Computed values

Compound, System, Functional, Remark, Net Mo growth per cycle (100 °C) [atoms/nm²], Net Mo growth per cycle (200 °C) [atoms/nm²]
"thermal ALD of Mo on Mo(110) from MoCp(CO)2(NO), then O3", "doses: 10 Pa for 2 s then 100 Pa for 10 s, with 5 s purges", a mean-field microkinetic model on RPBE//rev-vdW-DF2 (worse than guessing on published processes), "this model missed its lab check; the model has no sink for the precursor's carbon, so any that stays limits growth; saturation is unsure, as dense layers rebuild the surface; no growth of Mo, with solid Mo4O11 favoured; that may be false, as this functional puts deposition too far uphill", 0.00, 0.00